At the HSE06 on r2SCAN geometries level, an O atom (bonded to 2 Ga and 2 Zn; 3.89 Å from the defect) at interstitial H (charge -1; as a hydroxyl; nearest metals Zn at 2.4 Å, Zn at 2.5 Å, Ga at 2.6 Å, Ga at 2.7 Å and Zn at 2.7 Å) in a-GaZnO (Ga:Zn = 1:1) (remark: such values missed their lab check; a learned potential made the glass; metals trap two of the electrons; includes a lasting rearrangement of the glass) shows a ¹⁷O quadrupolar coupling constant C_Q of 2.47 MHz.
At the HSE06 at r2SCAN's lattice level, the P_N–V_N pair in wurtzite GaN (charge +1, C1 symmetry, local vibrational mode: the 3rd highest of 3, mainly a stretch of Ga-P, in a phonon gap) (remark: its lab check passed, but had no case like this) shows a harmonic vibrational frequency of 448 cm⁻¹.
At the r²SCAN level, an O atom (bonded to 4 In; to 3 In without the defect; 2.64 Å from the defect) at an O vacancy (charge +2; the missing O was bonded to 3 In; nearest metals In at 2.3 Å, In at 2.3 Å, In at 2.4 Å, Zn at 3.1 Å and In at 3.6 Å) in a-InZnO (In:Zn = 2:1) (remark: such values missed their lab check; a learned potential made the glass) shows a ¹⁷O quadrupolar coupling constant C_Q of 3.06 MHz and a ηQ of 0.51.
At the optB88-vdW on rev-vdW-DF2 geometries level, an ordered monolayer of the phosphonic acid C8H19O3P (R-PO(OH)2 → RPO3H* + ½ H2, R = octyl) on bare Ni(111) substrate (4.81 molecules per nm², 1 per cell) (remark: not checked against measurements; uncertain by about 0.2 μB) shows a change in slab spin moment due to the molecular overlayer (ferromagnetic state) of 0.2 μB per molecule.
According to r2SCAN molecular dynamics, the recoil ejection of F from the surface of initially clean a-InGaZnO4 carrying 3.4 HF per square nanometre (kick along the outward normal to the F atom, which has 1 F-In bond to the surface and lies 0.90 Å below the highest atom, 1.16 nm² cell at 0 K, one trajectory after a recoil of 6.529 eV) (remark: the fragment may still share charge with the slab where its flight was stopped; a learned potential made the glass) has a height gained by the fluorine atom after 62.66 fs of 3.53 angstrom and a height gained by the fluorine atom after 76.16 fs of 4.05 angstrom.
At the HSE06 ΔSCF on r2SCAN geometries level, the Al_Ge–Li_i pair in diamond-cubic Ge [Fd-3m, no. 227] (at the measured lattice, charge 0, atom: Li with 1 Al at 2.55 Å and 9 Ge at 2.55 to 2.87 Å, part of the defect) (remark: such values missed their lab check, which had only other elements; one k-point can split like atoms by about 0.3 eV) shows a ΔEB(Li 1s) relative to Li_i (q = +1) of -0.37 eV.
According to rev-vdW-DF2, the reaction SiH2I2* → SiHI2* + H* on Co/Si-terminated CoSi(100) precovered with 8.5 Cl per nm² (1.17 nm² cell) (remark: this method missed its lab check on clean surfaces' barriers; the surface itself rearranges; the layer rearranges into a higher form than its reference, and a lower one may exist) has a reverse activation energy relative to the separately adsorbed products of 0.51 eV.
At the HISS level, F on O's site in α-Al2O3 [R-3c] (net spin 1 μB at charge 0 and 0 μB at charge -1) (remark: one charge is never the lowest (negative U); it has rearranged away from the named sites; one vibration describes it poorly; such barriers missed their lab check, and real ones can be far lower) shows a classical barrier to electron trapping by the defect in charge state 0, from configuration-coordinate curves of 0.12 eV and a Marcus activation energy for electron capture by the defect in charge state 0 of 0.08 eV.
According to HSE06, the Al_Zr–Al_Zr pair in ordered Hf0.5Zr0.5O2 [Pc, no. 7] (polar orthorhombic phase, Hf and Zr in alternate (001) planes, charge -1, spin 1/2, about C1 symmetry, nucleus: O with 1 Al at 1.86 Å, 1 Hf at 2.14 Å and 1 Zr at 2.29 Å, 2.85 Å from the atom with the most spin) (remark: this charge is never the stable one) has a p contribution to the site's PAW-sphere spin magnetisation of 0.028 electrons.
According to r2SCAN+rVV10, one H2O molecule in MgSiO3 in the amorphous state (at one cell's lowest site, centred 2.45 Å from the nearest atom of the undisturbed glass, closest contact H to O 1.81 Å, at rest) (remark: a learned potential made the glass; bonds of the glass change; for the intact gas, which may also react with the glass) has a 7th largest harmonic wavenumber of the guest species with the host immobilized of 330 cm⁻¹, a 8th largest harmonic wavenumber of the guest species with the host immobilized of 250 cm⁻¹ and a 9th largest harmonic wavenumber of the guest species with the host immobilized of 190 cm⁻¹.
According to RPBE//r2SCAN+rVV10, the reaction YCl3(NH3)* + 3 H* (on O) → Y vacancy holding 3 H + YCl3(NH3)(g) at a top Y atom (originally bonded to 5 O) on Y2O3 (bixbyite), (111) surface, no adsorbates (1.94 nm² cell) (remark: not checked against measurements; a state may be metastable) has a desorption energy of the volatile etch product of 3.92 eV.
At the ωB97M-V/SMD//B3LYP-D4 with no outer waters level, the aqueous reaction [Ca(H2O)9]2+ + C2H4O7P24- ⇄ [Ca(C2H4O7P2)(H2O)5]2- + 4 H2O (ligand, in any protonation state: 1-hydroxyethane-1,1-diphosphonate) (remark: this method missed its lab check; the method's mean absolute error on like measurements is 9.3 log units) shows a binding constant expressed as log10 K at 25 °C of 23.9 and a standard Gibbs energy of reaction (ΔrG°) at 25 °C of -136.2 kJ/mol.